DFT results

cubic HgTe [F-43m, no. 216]
functional: r2SCAN0
TO phonon frequency at Γ: 105 cm^-1
experiment: zone-centre TO phonon = 118 cm⁻¹ (300 K)

rhombohedral Cs₄PbBr₆
functional: DFT-LDA
remark: the highest polar mode's
TO phonon frequency at Γ: 114 cm^-1

layered perovskite Sr₂TiO₄
functional: GGA-PBEsol
remark: the highest polar mode's
TO phonon frequency at Γ: 548 cm^-1

spinel ZnFe2O4 [Fd-3m]
functional: r2SCAN+D4
remark: the highest polar mode's
TO phonon frequency at Γ: 492 cm^-1